DFT results

According to HSE06 on r²SCAN geometries, an O atom (neighbours Ga at 1.86 Å (which has 5 O), Zn at 1.96 Å (4 O), In at 2.29 Å (5 O); H at 2.18 Å; 2.18 Å from the defect) at interstitial H (charge 0; as H on metal; nearest metals Zn at 1.9 Å, Ga at 2.7 Å, Ga at 3.0 Å, Ga at 3.2 Å and Zn at 3.4 Å) in amorphous In-Ga-Zn-O (In:Ga:Zn = 1:2:1) (remark: a learned potential made the glass; the structure isn't a minimum in HSE06; this form is never the stable one in HSE06) has a one-third of the trace of the ¹⁷O hyperfine tensor of -64.0 MHz, a ¹⁷O hyperfine coupling Axx (smallest-magnitude principal value) of -38.0 MHz, a principal ¹⁷O HFCC (middle in magnitude) of -38.0 MHz and a largest-magnitude ¹⁷O A-tensor principal component of -115 MHz.
At the HISS level, one N atom replacing one O atom in amorphous In-Ga-Zn oxide (In:Ga:Zn atomic ratio 2:1:1) (oxygen site, original nearest neighbors: Zn 1.98 Å, In 2.07 Å, In 2.15 Å, In 2.28 Å) (remark: a learned potential made the glass; not checked against measurements, and a related check on crystals missed; one site in one model) shows an energy change on filling the oxygen vacancy from ½N₂ (charge 0 before and -1 after, Fermi level at the conduction band edge, negative if favourable) of 0.63 eV and an energy change on filling the oxygen vacancy from ½N₂ (charge +2 before and -1 after, Fermi level at the conduction band edge, negative if favourable) of -0.28 eV.
According to HSE06 on r²SCAN geometries, an H atom (of a hydroxyl; nearest O at 0.984 and 2.04 Å; its O has In at 2.18 Å (which has 6 O), In at 2.23 Å (5 O), In at 2.36 Å (6 O)) at interstitial H (charge +1; as a hydroxyl; nearest metals In at 2.5 Å, In at 2.6 Å, In at 2.9 Å, In at 3.1 Å and In at 3.3 Å) in amorphous-phase In₂O₃ (remark: such values missed their lab check, which had only other elements; a learned potential made the glass; the structure isn't a minimum in HSE06) has a ²H quadrupole coupling C_Q (eQV_zz/h) of 0.245 MHz and a η (EFG) of 0.08.
At the ωB97M-V//ωB97X-D3(BJ) level, the gas-phase dissociation EtCOOH⁺ → C2H5 + HOCO⁺ (parent molecule: propionic acid) (remark: not checked against measurements) shows a ΔE of dissociation at 0 K of 1.75 eV.
According to r²SCAN, V_O in a-In-Zn-O (In:Zn = 1:2) (156-atom model no. 7, EF = E_CBM, chemical potential from ½O₂) (remark: a learned potential made the glass; not checked against measurements) has a formation plus migration energy for long-range diffusion, from the lowest-energy site, charge state +2 of 2.40 eV.
At the r²SCAN with HSE06 band edges + a polaron self-interaction correction level, a Mg substitutional on Si in α-silicon nitride (6c site, 4-fold coordinated by nitrogen, average site–N distance 1.73 Å) (remark: such peaks were too low in GaN) shows a PL peak position for radiative electron capture by the -1 charge state of 3.39 eV.
At the HISS level, V_O defect in the interface region of a-HfO₂ on a-InGaZn₄O₇ (layer: amorphous InGaZn₄O₇, distance from interface 1: 5.5 Å, bonded atoms: 1 In + 3 Zn) (remark: one site in one model; the glass itself may hold the carrier; a nearby site is lower; a lower state of another sort isn't counted; not converged with the cell's size; a lower structure may be missing; the same calculation in HSE06 missed its lab check) shows a +2/0 trap level above the valence band edge of amorphous InGaZn₄O₇ of 3.14 eV.
According to PBE0-D3(BJ)//ωB97X-D3(BJ), the gas-phase dissociative electron attachment e⁻ + GaF3(py) → GaF2(py)⁻ (as loosely held pieces) + F (py: pyridine) (remark: not checked against measurements) has a minimum energy thermochemically required for the reaction at 0 K of 3.33 eV.
According to scalar-relativistic ωB97M-V, the Tc–Tl pair (neutral atoms, isolated) (CM-frame energies, classical scattering off the repulsive wall of the lowest electronic state found) (remark: not checked against measurements) has a transport cross-section σtr at E = 100 eV of 5.61 Å², a transport cross-section σtr at E = 300 eV of 3.60 Å², a transport cross-section σtr at E = 1000 eV of 2.08 Å² and a transport cross-section σtr at E = 3000 eV of 1.17 Å².
According to DLPNO-CCSD(T)/CBS//B3LYP-D4 plus ωB97M-V/SMD solvation with no outer waters and a literature proton hydration energy, RuO₄(aq) + H₂O = RuO₄(OH)⁻ + H⁺ (remark: the same calculation in ωB97M-V/SMD missed its lab check; the method's mean absolute error on like measurements is 4.4 log units; a large T1 diagnostic) has a pK_a at 25 °C of 23.2.
According to transition-state theory on ωB97M-V//r²SCAN+rVV10, the reaction O-H* + O-SiCl3* → (O)2SiCl2* + HCl (later ligand exchange; following O-H* + SiCl4 → O-SiCl3* + HCl; the grafted Si is bonded to one O of the surface) on amorphous SiO2 with 4.1 OH per nm² (1.45 nm² cell) (remark: r2SCAN+rVV10 missed its lab check on barriers; one patch of a glass that a learned potential made) has a log10 of the rate constant in s⁻¹ at 100 °C of -4.2, a log10 of the rate constant in s⁻¹ at 200 °C of -0.9, a log10 of the rate constant in s⁻¹ at 300 °C of 1.1 and a log10 of the rate constant in s⁻¹ at 400 °C of 2.6.
At the r²SCAN+rVV10//rev-vdW-DF2 level, cleavage of fluorine from surface-bound SiCl₃F, with SiCl₃ and F both staying adsorbed, on CoSi₂(111) terminated by silicon (remark: not checked against measurements) shows an energy of reaction with all species adsorbed separately of -0.61 eV.
According to r²SCAN, an O atom (bonded to 1 In and 2 Ga; 3.73 Å from the defect) at an O vacancy (charge 0; the missing O was bonded to 1 In, 1 Ga and 2 Zn; nearest metals Ga at 1.5 Å, In at 1.9 Å, Zn at 2.4 Å, Zn at 2.5 Å and Zn at 3.6 Å) in amorphous InGaZnO4 of low density (5.24 g/cm³) (remark: not checked against measurements; a learned potential made the glass; with the core hole its sign may differ) has an O 1s binding energy shift in the initial-state approximation, relative to the O mean in the pristine film of 0.07 eV and an initial-state ΔBE(O 1s) vs. the same atom without the defect of -0.01 eV.
At the r²SCAN level, a Ta substitutional on Ga in wurtzite gallium nitride (spin magnetic moments of 0 and 1 μB in charge states +2 and +1, respectively) (remark: one charge would lose its carrier to a band; from an extrapolated curve; such values missed their lab check) shows a reorganisation energy λ for q = +1, starting at the q = +2 equilibrium geometry of 0.54 eV and a mean number of phonons emitted (Huang–Rhys factor) on relaxing in charge state +1 from the charge +2 geometry of 13.
According to harmonic transition-state theory on r²SCAN+rVV10//rev-vdW-DF2, the dissociation of Ni(CO)₄* into Ni(CO)₃* and CO* on the Ni/Si-terminated NiSi(111) surface precovered with 5.2 Si atoms per nm² (1.16 nm² surface supercell) (remark: the same calculation in rev-vdW-DF2 missed its lab check on clean surfaces' barriers; the surface itself rearranges; an adsorbed state may be short-lived; the barrier may be far too high, as the top wasn't joined to the reactant; no saddle, as the path falls straight to the products) has a log10 of the forward rate coefficient in s⁻¹ at 200 °C of 10.8, a log10 of the forward rate coefficient in s⁻¹ at 300 °C of 11.6 and a log10 of the forward rate coefficient in s⁻¹ at 400 °C of 12.2.
According to rev-vdW-DF2, CCHCHCH(O)CC adsorbed on Mo(321) has a q_Bader(ads) of -3.16 e, a work function shift on adsorption at 1 adsorbate per 1.11 nm² of -0.14 eV and an ω_max of the adsorbate (harmonic) of 2997 cm⁻¹.